DFT results

| compound | space group | case | method | remark | result |
|---|---|---|---|---|---|
| AlB2-type ZrB2 | - | Ga-on-B substitution, 1 in 16 | HSE06 | - | electronic density of states near the Fermi level (within about 0.4 eV) 0.094 states/eV per atom |
| hafnium aluminum indium phosphide (Hf6AlInP2) | Amm2, #38 | - | WC | - | electronic density of states near the Fermi level (within about 0.4 eV) 0.656 states/eV per atom |
| ordered Cd0.4Zn0.6Se | I-4m2, #119 | - | HSE06 | - | cell parameter a 4.139 angstrom; unit-cell parameter c 29.62 angstrom; density 5.339 g cm⁻³; ⟨dNN⟩ 2.530 angstrom; minimum interatomic distance 2.484 angstrom |
| indium gallium arsenide (In3Ga4As7) | R3, #146 | - | SG4 | - | calculated electronic gap between occupied and empty levels 0.016 eV |
| RhCo | C2/m | - | PBEsol | - | wavenumber of the lowest-lying optical phonon at the Brillouin zone centre (negative if imaginary) 118.7 1/cm |
| Y5Rh2Ag intermetallic | Fmmm, #69 | Mg-on-Ag substitution, 1 in 4 | PBEsol | - | energy of substitution 0.80 eV |
| AuCu2Sn3 intermetallic | R-3, #148 | - | PET-OMat-S (machine-learned potential) | - | bulk modulus 78 GPa |
| Zr | Fm-3m, #225 | Ti on a lattice site, 1 in 27 | LDA | - | electronic density of states near the Fermi level (within about 0.4 eV) 1.508 states/eV per atom |
| hafnium sulfide (Hf2S3) | C2/m, #12 | (0 1 0) surface plane, 21.2 Å film | HSE06 | doubtful: it includes the strain energy of another functional's geometry | surface energy σ 0.68 J m-2 |
| Zn5SSe2Te2 | I-4m2, #119 | Sb-on-Zn substitution (next to 4 Te), 1 in 15 | DD-RSH-CAM | doubtful | calculated largest eigenvalue gap in the neighborhood of the Fermi level 0.745 eV |
| SrAgO2 | C2/m | (110) surface, 20.0 Å film | r2SCAN+rVV10 | - | surface energy σ 1.63 J m-2 |
| Co2PdNi2 | R-3m | (10-11) surface, 4.4 Å film | r2SCAN+rVV10 | - | net magnetic moment μ 1.19 μB per atom |
| Au2Cu3 | - | (001) film, about 15 Å thick | HSEsol+SOC | - | WF 4.94 eV |
| ScRh6Ga5 intermetallic | Cmmm, #65 | (0 1 0) surface plane, 19.2 Å film | optB88-vdW | doubtful: it includes the strain energy of another functional's geometry | surface energy σ 1.35 J m-2 |
| Li2BaAs2 | I4/mmm | (100) surface, 13.5 Å film | PBEsol+D3 | doubtful: it includes the strain energy of another functional's geometry | surface energy σ 1.05 J m-2 |
| Zr2Cu2Zn intermetallic | P4/mbm, #127 | - | r2SCAN | - | electronic density of states near the Fermi level (within about 0.4 eV) 0.833 states/eV per atom |